DFT results

Compound, Space group, Method, Remark, "Calculated gap between filled and empty bands at the mesh's k-points, which can be wider than the band gap (0 if under 0.1 eV) [eV]"
LiCr4Ni3O12, Im-3, PBE+U, -, 0.00
Cs2Rb4Fe2O5, C2/m, DFT (r2SCAN), -, 1.72
BaMn2As2O8, R-3, PBE+U, -, 2.42
NaTlV2O6, C2/c, PBE+U, -, 2.78
NaFe3O2F6, P21/c, PBE+U, -, 2.55
PbVB3O7, Cmme, DFT (r2SCAN), -, 0.79
SrMnV2O7, P21, DFT (r2SCAN), -, 0.28
CuZnV2O7, C2, PBE+U, -, 0.69
YFe2NiZn2, P6/mmm, DFT (PBE), -, 0.00
BaFe2P2O8, P-1, PBE+U, -, 4.08
RbK2MnF7, P4/mbm, PBE+U, -, 1.66
Pr2Co9Ge3, C2/c, DFT (PBE), 4f levels left out, 0.00
HoMn4As2, P42/mnm, DFT (PBE), 4f levels left out, 0.00
spinel MnIn2O4, -, PBE+U, -, 1.14
ZrMn6Ga2Sn4, P6/mmm, DFT (PBE), -, 0.00
YNi4In8, I4/mmm, DFT (PBE), -, 0.00
BaCrNiO4, Pmmn, PBE+U, -, 0.00
TmTb2Ni3Ga8, Immm, DFT (PBE), 4f levels left out, 0.00
ErMn4Sn2, I4/mcm, DFT (PBE), 4f levels left out, 0.00
YCo2NiO6, Cmcm, PBE+U, -, 0.00
Lu2GdFe7Si2, P63/mmc, PBE+U, -, 0.00
LiTi2Mn6O13, R-3, DFT (r2SCAN), -, 0.00
ScHfCr4, P-3m1, DFT (PBE), -, 0.00
AgAuNi2O4, P63/mmc, DFT (r2SCAN), -, 0.00
InNiSb, Pna21, DFT (PBE), -, 0.00
DyFe6Ni4Si2, Immm, DFT (PBE), 4f levels left out, 0.00
DyMn3CoC, P6/mmm, DFT (PBE), 4f levels left out, 0.00
Na3BiFe2O6, C2/m, PBE+U, -, 2.11
HgZnCrO4, P4322, DFT (r2SCAN), -, 0.00
Li4Co3Sn5O16, Cm, PBE+U, -, 0.78
double perovskite Ca2MnReO6, P21/c, PBE+U, -, 0.00
Dy2TbCoAu2, P21/m, DFT (PBE), 4f levels left out, 0.00